Simulation summary

| Formula | System | Theory | Remark | Result |
|---|---|---|---|---|
| model 3 of the SiO2/Si(001) interface | Si dangling bond (backed by three Si, a centre of the Pb family) (charge 0; spin moment 1 μB; 0.9 Å into the Si from the interface; nearest its centre are Si at 0.0 Å, Si at 2.3 Å and Si at 2.3 Å) in a stack | PBEsol on HSE06 geometries | atoms' shifts narrowly missed their lab check; one small model of the interface | defect-induced Si 2p BE shift in the initial-state approximation (one atom, 0.0 Å from the defect center) 0.12 eV; defect-induced Si 2p BE shift without final-state effects (mean of 3 atoms 2.3 Å from the defect center) 0.02 eV; defect-induced O 1s BE shift in the initial-state approximation (one atom, 3.1 Å from the defect center) -0.01 eV; defect-induced O 1s BE shift in the initial-state approximation (one atom, 3.5 Å from the defect center) 0.01 eV; defect-induced Si 2p BE shift in the initial-state approximation (one atom, 3.6 Å from the defect center) -0.01 eV; defect-induced O 1s BE shift in the initial-state approximation (one atom, 3.7 Å from the defect center) 0.02 eV |
| HfO2/SiO2/Si(001) | Si dangling bond (backed by two Si and one O) (charge 0; spin moment 1 μB; 0.5 Å into the Si from the Si/SiO2 interface at the channel's lower face; nearest its centre are Si at 0.0 Å, O at 1.6 Å and Si at 2.3 Å) in a stack | PBEsol on HSE06 geometries | atoms' shifts narrowly missed their lab check; one small model of the interface | defect-induced Si 2p BE shift in the initial-state approximation (one atom, 0.0 Å from the defect center) 0.11 eV; defect-induced O 1s BE shift in the initial-state approximation (one atom, 1.6 Å from the defect center) 0.10 eV; defect-induced Si 2p BE shift without final-state effects (mean of 2 atoms 2.3 Å from the defect center) 0.06 eV; defect-induced Si 2p BE shift in the initial-state approximation (one atom, 3.2 Å from the defect center) 0.03 eV; defect-induced Si 2p BE shift in the initial-state approximation (one atom, 3.6 Å from the defect center) 0.02 eV; defect-induced Si 2p BE shift in the initial-state approximation (one atom, 3.7 Å from the defect center) 0.00 eV |
| 4H-SiC(11-20)/SiO2 interface structure | Si dangling bond (backed by three C) with added F (charge 0; 0.2 Å into the 4H-SiC from the interface; nearest its centre are F at 0.8 Å, Si at 0.8 Å and C at 2.2 Å) in a stack | PBEsol on HSE06 geometries | atoms' shifts narrowly missed their lab check; one small model of the interface | defect-induced Si 2p BE shift without final-state effects (mean of 2 atoms 3.6 Å from the defect center) 0.04 eV; defect-induced Si 2p BE shift in the initial-state approximation (one atom, 3.7 Å from the defect center) 0.04 eV |